Within r²SCAN, La3CuSiS7 in P63 is found to have a formation energy of -1.9 eV per atom.
Within rVV10, AgH4C2N3O2 in P21/c is found to have a formation energy of -0.4 eV per atom.
YPd2Al3 in P6/mmm was studied in HSE, where its formation energy equals -1.0 eV per atom.
Within PET-MAD-S 1.6 (machine-learned potential), Al2F3 in C2/m is found to have a formation energy of -2.7 eV per atom.
Sn2Pt3SSe9 in Cm was studied in rev-vdW-DF2, where its formation energy equals -0.4 eV per atom.
Ga6P2AsSb3 in P3m1 was studied in GGA-PBEsol, where its formation energy equals -0.2 eV per atom.
Within SOGGA, Ba4CuAgO8 in Cmmm (remark: doubtful: it includes the strain energy of another functional's geometry) is found to have a formation energy of -1.7 eV per atom.
NaLi3ZrSe2S2 in Cmm2 was studied in vdW-DF-cx, where its formation energy equals -1.3 eV per atom.